First-principles data

formula & case & method & remark & result \\
\hline
As on Ga's site with added H near the interface of Al2O3 on As-terminated In0.5Ga0.5As(001) & 5.5 Å into the In0.5Ga0.5As from interface 1, the upper As-terminated (001) face of In0.5Ga0.5As against Al2O3 & TASK & one site in one model; a metastable level in HSE06; the passivant doesn't stay bonded at the defect; the same calculation in HSE06 missed its lab check & +1/0 CTL relative to the In$_{0.5}$Ga$_{0.5}$As VBM 0.64 eV \\
a P vacancy near the interface of pseudomorphic In0.5Ga0.5As on InP(001) & 2.3 Å into the InP from interface 1 & r2SCAN meta-GGA & one site in one model; one charge is only metastable; the same calculation in HSE06 missed its lab check & +3/+2 CTL relative to the In$_{0.5}$Ga$_{0.5}$As VBM -0.28 eV; +3/+1 CTL relative to the In$_{0.5}$Ga$_{0.5}$As VBM -0.49 eV; +2/+1 CTL relative to the In$_{0.5}$Ga$_{0.5}$As VBM -0.70 eV; +1/0 CTL relative to the In$_{0.5}$Ga$_{0.5}$As VBM 0.39 eV; +1/-1 CTL relative to the In$_{0.5}$Ga$_{0.5}$As VBM 0.34 eV; 0/-1 CTL relative to the In$_{0.5}$Ga$_{0.5}$As VBM 0.28 eV \\